At the hybrid DFT (HSE06) level, triclinic SrBi₅O₉ (P1, #1) shows a calculated smallest valence-to-conduction band separation at the same k-point of 1.60 eV.
According to DFT (r2SCAN), the (101̄4) face of rhombohedral ordered W₀.₁₂₅Mo₀.₈₇₅ (R3̄m, #166) has a surface energy of 3.21 J m⁻².
According to hybrid DFT (HSE06), Sr7YBi16O48 (P-31m) has a theoretical density of 7.07 g/cm³ and an E_compound − E_competing phases of 47 meV per atom.
At the r²SCAN+rVV10 level, AgMg3Se4 (Pm-3m) shows a bulk modulus B of 72 GPa.
At the r²SCAN+rVV10 level, rhombohedral lithium trichlorostannate (LiSnCl₃) (R3c, #161) shows a theoretical density of 3.17 g/cm³, an E_compound − E_competing phases of 19 meV per atom and a cohesive energy of 3.37 eV per atom.
At the DFT (r2SCAN) level, monoclinic CaPd₃Sn₂ (C2/m, #12) shows an E_f of -0.66 eV per atom.
When GaN (P63mc) is measured, the cohesive energy is 205.6 kcal/mol (atomization energy per formula unit). When GaN (wurtzite, P63mc) is measured, the density is 6.1 g/cm³ (300 K). According to DFT (r2SCAN), rock-salt GaN (Fm-3m) (no spin) has a theoretical density of 7.42 g/cm³ and a cohesive energy of 3.99 eV per atom.
At the HSE06+D3 level, orthorhombic CsDyHgTe₃ (Cmcm, #63) (remark: 4f levels left out) shows a calculated E_g of 1.69 eV.